| Formula | Space group | Case | Theory | Remark | Result |
|---|---|---|---|---|---|
| TiSi2 | Cmcm | interstitial F, another low site, F next to 1 Si and 2 Ti, 1.18 Å from the nearest ideal Si site | RPBE on rescaled r2SCAN geometries | not checked against measurements | relative energy (above r2SCAN's most stable site, which has F next to 1 Si and 2 Ti; without zero-point energy) 0.04 eV |
| Mo3Al | Pm-3n | interstitial F, another low site, F next to 1 Al and 3 Mo, 1.47 Å from the nearest ideal Al site | PBEsol on rescaled r2SCAN geometries | not checked against measurements | relative energy (above r2SCAN's most stable site, which has F next to 1 Al and 3 Mo; without zero-point energy) 0.04 eV |